DFT results

Calculations on interstitial Mg in Sc3IrO6 in R-3 with r²SCAN, against HSE06's band edges yield a donor level below the CBM of 2.41 eV, a defect acceptor level above the valence band edge of 1.46 eV and a depth ΔE of the deepest defect level from the closer of Ec and Ev of 1.76 eV.